DFT results

amorphous phase of TiSi2O6, one Cl2 molecule by transition-state theory on PBE0-D3(BJ) on r²SCAN+rVV10 geometries (remark: not checked against measurements; a learned potential made the glass; for the intact gas, which may also react with the glass; uncertain by an order of magnitude or more; a real film may be far more permeable; in some cells counted from a lower form of the glass, or a lower path may be missing) => log10 permeability in mol/(m s Pa) at 200 °C (dilute-gas limit, median of 5 cells) -37.1, log10 permeability in mol/(m s Pa) at 400 °C (dilute-gas limit, median of 5 cells) -30.9, log10 permeability in mol/(m s Pa) at 900 °C (dilute-gas limit, median of 5 cells) -24.5
hydrogenated a-Si containing 10 atomic percent hydrogen (represented by H12Si108), one Xe atom, at one cell's bottleneck, in a ring of 15 Si atoms, centred 1.26 Å from the nearest atom of the undisturbed glass, closest contact Xe to H 2.64 Å by transition-state theory on r²SCAN+rVV10 (remark: not checked against measurements; a learned potential made the glass; uncertain by an order of magnitude or more; a real film may be far more permeable) => common logarithm of that cell's permeation coefficient in mol/(m s Pa) for a dilute gas at 25 °C -93.1, common logarithm of that cell's permeation coefficient in mol/(m s Pa) for a dilute gas at 200 °C -64.0, common logarithm of that cell's permeation coefficient in mol/(m s Pa) for a dilute gas at 400 °C -49.3
Si36O75H6 model of amorphous SiO2 with a 1:6 OH-to-Si ratio, one NO molecule by transition-state theory on rev-vdW-DF2 on r²SCAN+rVV10 geometries (remark: not checked against measurements; the glass is a bond-switching model; the search can miss sites where the gas takes an electron or reacts; uncertain by an order of magnitude or more; a real film may be far more permeable; in some cells the top is approximate, as no saddle converged, or what the saddle joins is unconfirmed) => log10 permeability in mol/(m s Pa) at 25 °C (dilute-gas limit, median of 5 cells) -24.9, log10 permeability in mol/(m s Pa) at 200 °C (dilute-gas limit, median of 5 cells) -21.3, log10 permeability in mol/(m s Pa) at 400 °C (dilute-gas limit, median of 5 cells) -19.4
amorphous phase of Al2SiO5, one Kr atom, at one cell's bottleneck, in a ring of 3 Al, 4 Si and 7 O atoms, centred 0.95 Å from the nearest atom of the undisturbed glass, closest contact Kr to Al 2.56 Å by transition-state theory on r²SCAN+rVV10 (remark: not checked against measurements; a learned potential made the glass; bonds of the glass change; uncertain by an order of magnitude or more; a real film may be far more permeable) => common logarithm of that cell's permeation coefficient in mol/(m s Pa) for a dilute gas at 25 °C -70.8, common logarithm of that cell's permeation coefficient in mol/(m s Pa) for a dilute gas at 200 °C -50.0, common logarithm of that cell's permeation coefficient in mol/(m s Pa) for a dilute gas at 400 °C -39.4, common logarithm of that cell's permeation coefficient in mol/(m s Pa) for a dilute gas at 900 °C -28.7
amorphous phase of Ga2O3, one N2 molecule, at one cell's bottleneck, in a ring of 6 Ga and 6 O atoms, centred 1.16 Å from the nearest atom of the undisturbed glass, closest contact N to O 2.31 Å by transition-state theory on r²SCAN+rVV10 (remark: not checked against measurements; a learned potential made the glass; bonds of the glass change; for the intact gas, which may also react with the glass; a lower path may be missing; uncertain by an order of magnitude or more; a real film may be far more permeable) => common logarithm of that cell's permeation coefficient in mol/(m s Pa) for a dilute gas at 25 °C -98.2, common logarithm of that cell's permeation coefficient in mol/(m s Pa) for a dilute gas at 200 °C -67.6, common logarithm of that cell's permeation coefficient in mol/(m s Pa) for a dilute gas at 400 °C -52.1
amorphous phase of Y2Si2O7, one He atom, at one cell's bottleneck, in a ring of 3 Y, 1 Si and 4 O atoms, centred 1.77 Å from the nearest atom of the undisturbed glass, closest contact He to O 2.12 Å by transition-state theory on r²SCAN+rVV10 (remark: not checked against measurements; a learned potential made the glass; bonds of the glass change; uncertain by an order of magnitude or more; a real film may be far more permeable) => common logarithm of that cell's permeation coefficient in mol/(m s Pa) for a dilute gas at 25 °C -30.3, common logarithm of that cell's permeation coefficient in mol/(m s Pa) for a dilute gas at 200 °C -24.1, common logarithm of that cell's permeation coefficient in mol/(m s Pa) for a dilute gas at 400 °C -20.9, common logarithm of that cell's permeation coefficient in mol/(m s Pa) for a dilute gas at 900 °C -17.7
amorphous La2Si2O7, one triplet O2 molecule by transition-state theory on r²SCAN+rVV10 (remark: not checked against measurements; a learned potential made the glass; the search can miss sites where the gas takes an electron or reacts; uncertain by an order of magnitude or more; a real film may be far more permeable; in some cells one of the path's saddles is unconfirmed, so the barrier may be too low, or a lower path may be missing, or the barrier is only a lower bound for its path) => log10 permeability in mol/(m s Pa) at 25 °C (dilute-gas limit, median of 5 cells) -46.5, log10 permeability in mol/(m s Pa) at 200 °C (dilute-gas limit, median of 5 cells) -35.2, log10 permeability in mol/(m s Pa) at 400 °C (dilute-gas limit, median of 5 cells) -29.4, log10 permeability in mol/(m s Pa) at 900 °C (dilute-gas limit, median of 5 cells) -23.4
amorphous Zr2Al2O7, one Ar atom by transition-state theory on r²SCAN+rVV10 (remark: not checked against measurements; a learned potential made the glass; uncertain by an order of magnitude or more; a real film may be far more permeable; in some cells a lower path may be missing, or one of the path's saddles is unconfirmed, so the barrier may be too low) => log10 permeability in mol/(m s Pa) at 25 °C (dilute-gas limit, median of 5 cells) -108.6, log10 permeability in mol/(m s Pa) at 200 °C (dilute-gas limit, median of 5 cells) -73.8, log10 permeability in mol/(m s Pa) at 400 °C (dilute-gas limit, median of 5 cells) -56.2
amorphous phase of GeS2, one CO2 molecule, one amorphous cell, at the diffusion path's bottleneck, nearest atom 2.67 Å from its center in the gas-free matrix, minimum penetrant–matrix distance C–S 2.88 Å by transition-state theory on r²SCAN+rVV10 (remark: not checked against measurements; a learned potential made the glass; may hold only below about 10^5 Pa; uncertain by an order of magnitude or more; a real film may be far more permeable) => common logarithm of that cell's permeation coefficient in mol/(m s Pa) for a dilute gas at 25 °C -20.9
amorphous phase of LaAlO3, one He atom, at one cell's bottleneck, in a ring of 2 Al, 2 La and 4 O atoms, centred 1.79 Å from the nearest atom of the undisturbed glass, closest contact He to O 2.08 Å by transition-state theory on r²SCAN+rVV10 (remark: not checked against measurements; a learned potential made the glass; uncertain by an order of magnitude or more; a real film may be far more permeable) => common logarithm of that cell's permeation coefficient in mol/(m s Pa) for a dilute gas at 25 °C -31.0, common logarithm of that cell's permeation coefficient in mol/(m s Pa) for a dilute gas at 200 °C -24.5, common logarithm of that cell's permeation coefficient in mol/(m s Pa) for a dilute gas at 400 °C -21.2
borosilicate glass with four B to 15 Si (modelled as Si30B8O72), one H2O molecule, at one cell's bottleneck, centred 2.09 Å from the nearest atom of the undisturbed glass, closest contact H to O 1.78 Å by transition-state theory on r²SCAN+rVV10 (remark: not checked against measurements; the glass is a bond-switching model; may hold only below about 10^5 Pa; what the saddle joins is unconfirmed; the barrier is only a lower bound for its path; a lower path may be missing; uncertain by an order of magnitude or more; a real film may be far more permeable) => common logarithm of that cell's permeation coefficient in mol/(m s Pa) for a dilute gas at 25 °C -19.7
a-SiOₓ (x = 1.5, Si44O66 model), one HF molecule by transition-state theory on r²SCAN+rVV10 (remark: not checked against measurements; the glass is a bond-switching model; uncertain by an order of magnitude or more; a real film may be far more permeable; in some cells a lower path may be missing) => log10 permeability in mol/(m s Pa) at 200 °C (dilute-gas limit, median of 5 cells) -16.4, log10 permeability in mol/(m s Pa) at 400 °C (dilute-gas limit, median of 5 cells) -16.0, log10 permeability in mol/(m s Pa) at 900 °C (dilute-gas limit, median of 5 cells) -15.5
a-SiOₓ (x = 1.75, Si40O70 model), one HF molecule, at one cell's bottleneck, in a ring of 8 Si and 7 O atoms, centred 2.48 Å from the nearest atom of the undisturbed glass, closest contact H to O 1.66 Å by transition-state theory on r²SCAN+rVV10 (remark: not checked against measurements; the glass is a bond-switching model; may hold only below about 10^3 Pa; uncertain by an order of magnitude or more; a real film may be far more permeable) => common logarithm of that cell's permeation coefficient in mol/(m s Pa) for a dilute gas at 25 °C -12.4
porous OSG (SiCOH) network of composition Si27C18O45H54 with three Si atoms for every two methyl groups, one NO molecule, one amorphous cell, at the diffusion path's bottleneck, nearest atom 2.6 Å from its center in the gas-free matrix, minimum penetrant–matrix distance N–H 2.72 Å by transition-state theory on r²SCAN+rVV10 (remark: not checked against measurements; the glass is a bond-switching model; the search can miss sites where the gas takes an electron or reacts; the top is approximate, as no saddle converged; uncertain by an order of magnitude or more; a real film may be far more permeable) => common logarithm of that cell's permeation coefficient in mol/(m s Pa) for a dilute gas at 25 °C -11.5, common logarithm of that cell's permeation coefficient in mol/(m s Pa) for a dilute gas at 200 °C -12.0, common logarithm of that cell's permeation coefficient in mol/(m s Pa) for a dilute gas at 400 °C -12.2
amorphous phase of GeSe, one He atom by transition-state theory on PBE0-D3(BJ) on r²SCAN+rVV10 geometries (remark: not checked against measurements; a learned potential made the glass; uncertain by an order of magnitude or more; a real film may be far more permeable) => log10 permeability in mol/(m s Pa) at 25 °C (dilute-gas limit, median of 5 cells) -24.4, log10 permeability in mol/(m s Pa) at 200 °C (dilute-gas limit, median of 5 cells) -20.3, log10 permeability in mol/(m s Pa) at 400 °C (dilute-gas limit, median of 5 cells) -18.2
amorphous phase of Na2Si2O5, one triplet O2 molecule, at the migration bottleneck of one glass model, centred 0.59 Å from the nearest atom before gas insertion, tightest contact 2.21 Å from guest O to host O by transition-state theory on r²SCAN+rVV10 (remark: not checked against measurements; a learned potential made the glass; bonds of the glass change; the search can miss sites where the gas takes an electron or reacts; a lower path may be missing; uncertain by an order of magnitude or more; a real film may be far more permeable) => common logarithm of that cell's permeation coefficient in mol/(m s Pa) for a dilute gas at 25 °C -37.1, common logarithm of that cell's permeation coefficient in mol/(m s Pa) for a dilute gas at 200 °C -29.1, common logarithm of that cell's permeation coefficient in mol/(m s Pa) for a dilute gas at 400 °C -24.9
amorphous phase of MgSiO3, one Kr atom, at one cell's bottleneck, in a ring of 3 Mg, 3 Si and 6 O atoms, centred 1.19 Å from the nearest atom of the undisturbed glass, closest contact Kr to Mg 2.59 Å by transition-state theory on r²SCAN+rVV10 (remark: not checked against measurements; a learned potential made the glass; bonds of the glass change; a lower path may be missing; uncertain by an order of magnitude or more; a real film may be far more permeable) => common logarithm of that cell's permeation coefficient in mol/(m s Pa) for a dilute gas at 25 °C -85.7, common logarithm of that cell's permeation coefficient in mol/(m s Pa) for a dilute gas at 200 °C -59.4, common logarithm of that cell's permeation coefficient in mol/(m s Pa) for a dilute gas at 400 °C -46.1, common logarithm of that cell's permeation coefficient in mol/(m s Pa) for a dilute gas at 900 °C -32.6
amorphous phase of As2Se3, one NH3 molecule, one amorphous cell, at the diffusion path's bottleneck, nearest atom 2.03 Å from its center in the gas-free matrix, minimum penetrant–matrix distance H–Se 2.57 Å by transition-state theory on r²SCAN+rVV10 (remark: not checked against measurements; a learned potential made the glass; may hold only below about 10^4 Pa; a lower path may be missing; uncertain by an order of magnitude or more; a real film may be far more permeable) => common logarithm of that cell's permeation coefficient in mol/(m s Pa) for a dilute gas at 25 °C -23.0
hydrogen-containing amorphous carbon (36 at.% H, cell formula C96H54), one CO2 molecule, at one cell's bottleneck, in a ring of 23 C atoms, centred 1.52 Å from the nearest atom of the undisturbed glass, closest contact O to H 1.83 Å by transition-state theory on r²SCAN+rVV10 (remark: not checked against measurements; the glass is a bond-switching model; may hold only below about 10^4 Pa; for the intact gas, which may also react with the glass; uncertain by an order of magnitude or more; a real film may be far more permeable) => common logarithm of that cell's permeation coefficient in mol/(m s Pa) for a dilute gas at 25 °C -49.9